Computed values

## single Sb adatom at a square-microfacet (A-type) step on the Ir(111) surface
transition-state theory on r2SCAN+rVV10 results
remark: this method missed its lab check on barriers
rate per path of hopping along the step's foot (25 °C): 0.79 s⁻¹
rate per path of hopping along the step's foot (100 °C): 270 s⁻¹
rate per path of hopping along the step's foot (250 °C): 200000 s⁻¹
rate per path of hopping along the step's foot (400 °C): 8.1e+06 s⁻¹

## single gold adatom at a close-packed step of Ta(110)
transition-state theory on r2SCAN+rVV10 with PBEsol's prefactor results
remark: this method missed its lab check on barriers; the slab's magnetism may be an artefact
rate per path of hopping along the step's foot (25 °C): 23000 s⁻¹
rate per path of hopping along the step's foot (100 °C): 860000 s⁻¹
rate per path of hopping along the step's foot (250 °C): 5.3e+07 s⁻¹
rate per path of hopping along the step's foot (400 °C): 5.2e+08 s⁻¹